DFT results

hydrogen interstitial near the interface between orthorhombic Hf0.5Zr0.5O2(100) and amorphous Al2O3, o-Hf0.5Zr0.5O2, d = 6.5 Å from interface 1, coordinated by 1 O for q = +1 and by 1 Hf + 1 Zr for q = -1
functional: DFT-HSE06
remark: one site in one model; the H stays a proton, with its electrons on the stack's own atoms; this method missed its lab check
isotropic part of the 91Zr hyperfine tensor at the atom with the largest spin, charge state 0: 63.5 MHz